Calculated properties

* orthorhombic ScNiAl2 (space group No. 63): N12 electronic density of states near the Fermi level (within about 0.2 eV) 0.448 states/eV per atom
* trigonal Ta2TiSi3C6 (space group No. 156): PBEsol+DMFT max. long-lived d moment (PM state) 0.058 Bohr magnetons, max. instantaneous d moment 1.465 Bohr magnetons, QP mass enhancement 1.022
* Na2CdCl4 (space group Cmmm): DFT (PBEsol) (remark: without LO-TO splitting) maximum zone-center phonon frequency (no LO-TO splitting) 216 cm^-1
* trigonal CaBeAsH (space group No. 156): DFT (PBEsol) electron band mass 0.63 m0
* tetragonal SrAgO2 (space group No. 123): DFT (LDA) single-crystal elastic constant C13 36.78 GPa, single-crystal elastic constant C33 149.9 GPa, single-crystal elastic constant C44 31.90 GPa, Poisson's ratio ν_H in the Hill approximation 0.289, aggregate compressional wave velocity V_P 5.434 km s⁻¹, shear sound speed (polycrystalline) 2.962 km s⁻¹
* Cu3Au-type VPt3, +2% uniaxial strain along [111]: MN15-L electronic density of states near the Fermi level (within about 0.2 eV) 1.026 states/eV per atom, spin polarization P close to the Fermi level 67.43 %, largest atomic spin magnetic moment 2.060 Bohr magnetons [experiment: unstrained VPt3 (phase not stated): ordered moment = 1 μB (for V, 1.7 K, atomically ordered)]
* orthorhombic CoAg5 (space group No. 65): DFT (LDA) (remark: not the ground state) net magnetization 0.24 μB per atom
* tetragonal Cd2AsI (space group No. 122), at 1 GPa: hybrid DFT (HSE06) lattice constant a 6.434 Å, unit cell dimension c 12.90 Å, density ρ 5.306 g cm⁻³, average nearest-neighbor distance 2.683 Å, shortest I nearest-neighbour distance 3.076 Å, longest I–X distance (X = first-shell neighbor) 3.076 Å
* triclinic Si3GeS6Se2 (space group No. 1): DFT (r2SCAN) hole eff. mass (directional harmonic avg.) 1.661 m0
* tetragonal Y2PdAg (space group No. 123): hybrid DFT (HSE06) (remark: without LO-TO splitting) maximum zone-center phonon frequency (no LO-TO splitting) 169 cm^-1
* SnGe3Te8 (space group P-4): MVS theoretical energy gap 0.63 eV
* monoclinic Na2H2ClF3 (space group No. 6), +1.5% biaxial strain in the (001) plane: hybrid DFT (HSE06) mean atomic volume 15.3 Å³ per atom
* Hf3TiO8 (space group I-42m): PET-OMAD-S (machine-learned potential) (remark: without LO-TO splitting) maximum zone-center phonon frequency (no LO-TO splitting) 733 cm^-1
* rhombohedral Au4SiP (space group No. 166): PET-OMat-S (machine-learned potential) arithmetic mean of the Voigt and Reuss shear moduli 17.98 GPa, E_Hill 50.77 GPa, single-crystal elastic constant C11 118.6 GPa, single-crystal elastic constant C12 86.63 GPa, single-crystal elastic constant C13 84.07 GPa, single-crystal elastic constant C33 119.1 GPa
* tetragonal CaAuRuSi2 (space group No. 119): DFT (PBEsol) bulk modulus 130 GPa
* TaAu (space group P4/nmm): LAK electronic density of states near the Fermi level (within about 0.2 eV) 1.021 states/eV per atom, average band velocity magnitude at E_F 3.210 10⁵ m/s